DFT results

Within transition-state theory on RPBE with r2SCAN+rVV10's prefactor, a single Mn adatom at an A step (with a square microfacet) of Ir(111) (remark: the same calculation in r2SCAN+rVV10 missed its lab check on barriers) is found to have a hopping rate per path for step descent at 25 °C of 1.5e+08 s⁻¹, a hopping rate per path for step descent at 100 °C of 1.1e+09 s⁻¹, a hopping rate per path for step descent at 250 °C of 9.9e+09 s⁻¹ and a hopping rate per path for step descent at 400 °C of 3.4e+10 s⁻¹.